Computed values

Calculations on rhombohedral scandium orthoaluminate (R32, rhombohedral) (lattice fixed to that of InAlO3) with PW91 (remark: doubtful) yield an electron band mass of 1.21 m₀.